DFT results

formula  symmetry  case  functional  remark  result
PbGeCSi  P3m1  -3.6% biaxial strain in the (0001) plane  B3PW91  doubtful: it includes the strain energy of another functional's geometry  E_strain 45.43 meV/atom
ordered Cd0.75Zn0.25Te  Cm  ε_biax = +3% in the (001) plane  r2SCAN  doubtful  E_strain 10.19 meV/atom
ZrTiSe4  -  sheet, +0.5% biaxial strain in its plane  LDA  -  E_strain 0.390 meV/atom; average in-plane stress (tensile positive) 0.431 N/m
tetragonal Cu2HgI4  -  +2.4% biaxial strain parallel to (100), zero out-of-plane strain  r2SCAN  doubtful  E_strain 4.245 meV/atom
Ta3NbO10  Amm2  -3.6% biaxial strain in the (001) plane  PET-OMAD-S+D3(BJ) (machine-learned potential)  -  E_strain 22.44 meV/atom; mean in-plane stress σ_∥ (positive = tensile) -5.972 GPa
Ni2CuSn  Ama2  ε_biax = -0.5% in the (001) plane  MACE-MPA-0 (machine-learned potential)  -  E_strain 0.490 meV/atom; mean in-plane stress σ_∥ (positive = tensile) -1.179 GPa
ordered Cd0.8Zn0.2Se0.2S0.8  Cm  +2.4% [010] uniaxial strain  PBEsol  -  E_strain 2.178 meV/atom; uniaxial tensile stress (negative in compression) 1.271 GPa
Ta2CN  P-6m2  +1.2% [0001] uniaxial strain  SevenNet-0 (machine-learned potential)  -  E_strain 2.548 meV/atom; uniaxial tensile stress (negative in compression) 5.929 GPa
PtSSe  C2/m  -1.6% biaxial strain in the (001) plane  PBE+D3(BJ)  -  E_strain 6.254 meV/atom; mean in-plane stress σ_∥ (positive = tensile) -3.490 GPa
ordered Sc0.5Al0.5N  C2/m  ε_biax = +3% in the (001) plane  PBEsol  -  E_strain 23.50 meV/atom; mean in-plane stress σ_∥ (positive = tensile) 12.13 GPa
CaPbTi2O6  Pmm2  uniaxial [010] strain of -2.25%, laterally clamped  PBEsol  -  E_strain 4.648 meV/atom; uniaxial tensile stress (negative in compression) -5.206 GPa
PbTiS3  R3m  uniaxial [11-20] strain of +3%, laterally clamped  rev-vdW-DF2  -  E_strain 5.110 meV/atom; uniaxial tensile stress (negative in compression) 2.570 GPa
CaH2O2  -  ultrathin sheet, -3% equibiaxial in-plane strain  PET-OMat-S (machine-learned potential)  -  E_strain 8.218 meV/atom; average in-plane stress (tensile positive) -1.991 N/m
ordered CuIn0.5Al0.5O2  P-3m1  uniaxial [1-100] strain of +3.6%, laterally clamped  MACE-MPA-0+D3(BJ) (machine-learned potential)  -  E_strain 8.187 meV/atom; uniaxial tensile stress (negative in compression) 5.975 GPa
ordered Ge0.5Si0.5O2  I4_1md  +1% biaxial strain parallel to (001), zero out-of-plane strain  rigid-ion Morse (force field)  -  E_strain 3.168 meV/atom; mean in-plane stress σ_∥ (positive = tensile) 5.506 GPa
AlBNAs  R3m  ε_biax = -0.75% in the (0001) plane  PBE  -  E_strain 1.661 meV/atom; mean in-plane stress σ_∥ (positive = tensile) -2.903 GPa
ordered Ge0.125Si0.875  Amm2  ε_biax = +0.5% in the (100) plane  PET-MAD-S 1.6 (machine-learned potential)  -  E_strain 0.604 meV/atom; mean in-plane stress σ_∥ (positive = tensile) 0.925 GPa
InGaAl2N4  Cm  +2% biaxial strain in the (001) plane, other dimensions held  SevenNet-0 (machine-learned potential)  -  E_strain 11.96 meV/atom; mean in-plane stress σ_∥ (positive = tensile) 7.488 GPa
ordered Sn0.75Si0.25O2  Cmmm  uniaxial [001] strain of +3%, laterally clamped  PW91  -  E_strain 12.45 meV/atom; uniaxial tensile stress (negative in compression) 10.89 GPa
wurtzite HgS  P63mc  -3.6% uniaxial strain along [11-20], other dimensions held  PBE  -  E_strain 8.211 meV/atom; uniaxial tensile stress (negative in compression) -2.681 GPa
Hf4CN3  Cmmm  +1.5% [010] uniaxial strain  PBEsol  doubtful  E_strain 4.402 meV/atom
MgAl2SnO6  P-3m1  -3% biaxial strain in the (0001) plane  vdW-DF2  -  E_strain 21.15 meV/atom; mean in-plane stress σ_∥ (positive = tensile) -9.744 GPa
ordered In0.5Al0.5Sb  P3m1  -0.75% [11-20] uniaxial strain  r2SCAN  -  E_strain 0.410 meV/atom; uniaxial tensile stress (negative in compression) -0.553 GPa
ordered InP0.4As0.6  Imm2  ε_biax = +1.5% in the (010) plane  LDA  -  E_strain 4.423 meV/atom; mean in-plane stress σ_∥ (positive = tensile) 1.758 GPa
Cd4HfSnO8  P2/m  +1% biaxial strain in the (010) plane  MACE-MPA-0 (machine-learned potential)  -  E_strain 2.089 meV/atom; mean in-plane stress σ_∥ (positive = tensile) 2.481 GPa
ZnAl2  P-3m1  -3% biaxial strain in the (0001) plane  PET-OMAD-S (machine-learned potential)  -  E_strain 11.31 meV/atom; mean in-plane stress σ_∥ (positive = tensile) -4.311 GPa
CuPt-ordered InGaSb2  R3m  -1.2% uniaxial strain along [0001]  PBE  -  E_strain 1.075 meV/atom; uniaxial tensile stress (negative in compression) -0.828 GPa
ZrCuSi2  P4/nmm  -3% biaxial strain in the (001) plane  PET-MAD-S 1.6 (machine-learned potential)  -  E_strain 21.59 meV/atom; mean in-plane stress σ_∥ (positive = tensile) -7.894 GPa
Au3Cu4  Imm2  ε_biax = +1% in the (001) plane  PET-OMAD-S (machine-learned potential)  -  E_strain 0.983 meV/atom; mean in-plane stress σ_∥ (positive = tensile) 1.147 GPa
Sb2Te3  Pnma  ε_biax = +2% in the (100) plane  PET-OMat-S+D3(BJ) (machine-learned potential)  -  E_strain 4.500 meV/atom; mean in-plane stress σ_∥ (positive = tensile) 1.087 GPa
YPd3Ge  P4mm  ε_biax = +1% in the (001) plane  PET-MAD-S 1.6 (machine-learned potential)  -  E_strain 1.372 meV/atom; mean in-plane stress σ_∥ (positive = tensile) 1.178 GPa
SrPbTi2O6  P4/mmm  +0.5% biaxial strain in the (001) plane  MACE-MPA-0 (machine-learned potential)  -  E_strain 0.618 meV/atom; mean in-plane stress σ_∥ (positive = tensile) 1.579 GPa